Calculated properties

With PBEsol+DMFT, we obtain for Co$_2$PbSn$_3$ (No. 42) a largest lasting magnetic moment of any d shell in the paramagnetic regime of 0.223 μ_B, a highest instantaneous on-site magnetic moment of the d electrons of 1.412 μ_B and a quasiparticle mass enhancement factor m*/m$_b$ of 1.411.

Calculations on Ir$_2$MnRuV$_2$ (No. 107) with PBEsol+DMFT yield a largest lasting magnetic moment of any d shell in the paramagnetic regime of 3.574 μ_B and a highest instantaneous on-site magnetic moment of the d electrons of 3.733 μ_B.

Calculations on 2H-NbS$_2$ (+1.2% biaxial strain in the (0001) plane) with PBEsol+DMFT yield a largest lasting magnetic moment of any d shell in the paramagnetic regime of 0.266 μ_B, a highest instantaneous on-site magnetic moment of the d electrons of 1.693 μ_B and a quasiparticle mass enhancement factor m*/m$_b$ of 1.199.

With PBEsol+DMFT, we obtain for GaMn$_2$Ti (No. 225) (-2.4% biaxial strain in the (001) plane) a largest lasting magnetic moment of any d shell in the paramagnetic regime of 1.929 μ_B, a highest instantaneous on-site magnetic moment of the d electrons of 2.672 μ_B and a quasiparticle mass enhancement factor m*/m$_b$ of 3.861.